Task: estimate the DFT-r2SCAN result for LiZr6Zn7 in R-3.
Answer: density 6.69 g/cm3, E_hull (compound itself excluded from the hull) 34 meV per atom, cohesive energy E_c 3.56 eV per atom and N(E_F) 0.55 per eV per atom

Q: What does DFT-HSE06 give for Sr15Ti16TeO48 in Fmm2?
A: The density is 5.17 g/cm3 and the E_hull (compound itself excluded from the hull) is 37 meV per atom.

Q: What does DFT-r2SCAN give for Hf2N2Te in P-3m1?
A: The density is 10.41 g/cm3, the cohesive energy E_c is 6.54 eV per atom and the N(E_F) is 0.10 per eV per atom.

Task: estimate the DFT-r2SCAN result for K6Li4Ba5Mg5H30 in R-3m.
Answer: density 2.58 g/cm3, E_hull (compound itself excluded from the hull) 26 meV per atom and cohesive energy E_c 2.46 eV per atom

Q: What does DFT-r2SCAN give for HfZrN2IBr in P2?
A: The density is 5.79 g/cm3, the E_hull (compound itself excluded from the hull) is 4 meV per atom and the cohesive energy E_c is 5.82 eV per atom.

Task: estimate the DFT-r2SCAN result for Rb2BeSiS4 in C2/c.
Answer: density 2.89 g/cm3, E_hull (compound itself excluded from the hull) 42 meV per atom and cohesive energy E_c 3.98 eV per atom

Task: estimate the r²SCAN+rVV10 result for 2H-vanadium disulfide.
Answer: density 3.59 g/cm3, E_hull (compound itself excluded from the hull) 14 meV per atom and cohesive energy E_c 4.75 eV per atom

Task: estimate the DFT-r2SCAN result for Mg5Zn3WSi3O17 in P1.
Answer: density 4.46 g/cm3, E_hull (compound itself excluded from the hull) 103 meV per atom and cohesive energy E_c 5.46 eV per atom

Q: What does DFT-r2SCAN give for Hf3GeSi5 in F222?
A: The density is 8.50 g/cm3, the E_hull (compound itself excluded from the hull) is 103 meV per atom, the cohesive energy E_c is 5.61 eV per atom and the N(E_F) is 0.29 per eV per atom.

Q: What does DFT-r2SCAN give for D022 NbNi3?
A: The density is 9.26 g/cm3, the E_hull (compound itself excluded from the hull) is 7 meV per atom, the cohesive energy E_c is 5.37 eV per atom and the N(E_F) is 0.38 per eV per atom.

Task: estimate the DFT-r2SCAN result for SrLa12Sn2TcO24 in P-1.
Answer: density 5.95 g/cm3, E_hull (compound itself excluded from the hull) 92 meV per atom and cohesive energy E_c 6.46 eV per atom

Task: estimate the DFT-r2SCAN result for Re2GaAl in P4mm.
Answer: density 13.78 g/cm3, E_hull (compound itself excluded from the hull) 44 meV per atom, cohesive energy E_c 5.60 eV per atom and N(E_F) 0.16 per eV per atom

Q: What does DFT-r2SCAN give for Hf2N2Po in I4/mmm?
A: The density is 11.10 g/cm3, the E_hull (compound itself excluded from the hull) is 92 meV per atom, the cohesive energy E_c is 6.34 eV per atom and the N(E_F) is 0.17 per eV per atom.

Task: estimate the DFT-r2SCAN result for ScTiC2 in I41/amd.
Answer: density 4.28 g/cm3, E_hull (compound itself excluded from the hull) 185 meV per atom, cohesive energy E_c 6.58 eV per atom and N(E_F) 0.44 per eV per atom

Q: What does DFT-r2SCAN give for LaCo2Al3 in P6/mmm?
A: The density is 5.47 g/cm3, the E_hull (compound itself excluded from the hull) is 148 meV per atom, the cohesive energy E_c is 4.39 eV per atom and the N(E_F) is 0.61 per eV per atom.

Task: estimate the DFT-r2SCAN result for inverse Heusler Fe2NiGa.
Answer: density 8.52 g/cm3, cohesive energy E_c 4.39 eV per atom and N(E_F) 0.412 per eV per atom